{"compound": "rhombohedral In₂ScGaO₆", "space_group": "R3", "method": "r2SCAN", "mean electron mass [m_e]": 0.31}
{"compound": "CdMnCl4", "system": "sheet", "method": "WC", "remark": "doubtful", "mean electron mass [m_e]": 1.38}
{"compound": "trigonal La₂YAl₃O₉", "space_group": "P3̄m1", "method": "PBE", "mean electron mass [m_e]": 0.54}
{"compound": "monoclinic SnSSe", "space_group": "C2/m", "system": "atomically thin sheet, 1 monolayer", "method": "rev-vdW-DF2", "remark": "doubtful", "mean electron mass [m_e]": 0.34}
{"compound": "rhombohedral BiSbSeTe₂", "space_group": "R3m", "system": "atomically thin sheet, 1 monolayer", "method": "LAK", "remark": "doubtful: differences from other cells or methods may come from unequal k-meshes, smearings or other settings", "mean electron mass [m_e]": 0.12}
{"compound": "Li4AgCl5", "space_group": "I4/mmm", "method": "PBE", "mean electron mass [m_e]": 0.52}
{"compound": "orthorhombic Sb₂SSeI₂", "space_group": "Pmc2₁", "method": "PBE+D3(BJ)", "mean electron mass [m_e]": 0.31}
{"compound": "monoclinic InAlS₃", "space_group": "Cm", "system": "atomically thin sheet, 3L", "method": "PBE+D3(BJ)", "remark": "doubtful", "mean electron mass [m_e]": 0.44}
{"compound": "monoclinic Sn₂GeS₂Se₄", "space_group": "Cm", "system": "atomically thin sheet, 2L", "method": "PBE+D3(BJ)", "remark": "doubtful: the gap is so narrow that the bands may be inverted", "mean electron mass [m_e]": 0.33}
{"compound": "triclinic MgZn₃Ge₂Si₂N₈", "space_group": "P1", "method": "r2SCAN", "mean electron mass [m_e]": 0.28}
{"compound": "In2SeS", "space_group": "P63mc", "method": "r²SCAN+D3(BJ)", "mean electron mass [m_e]": 0.14}
{"compound": "1T-HfS2", "space_group": "P-3m1", "system": "sheet, 1 layer", "method": "LDA", "mean electron mass [m_e]": 0.40}
{"compound": "LiNH2O3", "space_group": "P21/c", "system": "sheet, 1 layer", "method": "rev-vdW-DF2", "mean electron mass [m_e]": 3.10}
{"compound": "orthorhombic Zn₅S₃SeTe", "space_group": "Imm2", "method": "PBEsol", "mean electron mass [m_e]": 0.13}
{"compound": "hexagonal InAlTe₂", "space_group": "P6̄m2", "method": "rSCAN", "mean electron mass [m_e]": 0.36}
{"compound": "rhombohedral CsKZnS₂O₆", "space_group": "R3m", "method": "PW91", "mean electron mass [m_e]": 0.54}
{"compound": "monoclinic Sn₂Ge₆S₃Se₅", "space_group": "Pm", "method": "rSCAN", "mean electron mass [m_e]": 0.28}
{"compound": "Sb2SeTe2", "space_group": "R3m", "system": "sheet, 2 layers", "method": "PW91", "mean electron mass [m_e]": 0.10}
{"compound": "monoclinic In₅GaSe₆", "space_group": "Cm", "method": "r²SCAN+D3(BJ)", "mean electron mass [m_e]": 0.12}
{"compound": "GeSn4SiN8", "space_group": "Pm", "method": "PBE", "mean electron mass [m_e]": 0.16}
{"compound": "HgSbSe3", "system": "sheet", "method": "PBEsol", "mean electron mass [m_e]": 0.13}
{"compound": "rhombohedral CaCdC₂O₆", "space_group": "R3̄", "method": "PBE+D3", "mean electron mass [m_e]": 0.85}
{"compound": "triclinic In₂Ga₄ScAlO₁₂", "space_group": "P1", "method": "r2SCAN", "mean electron mass [m_e]": 0.30}
{"compound": "monoclinic Mg₂SnBr₆", "space_group": "C2/m", "method": "revPBE+D3(BJ)", "mean electron mass [m_e]": 3.09}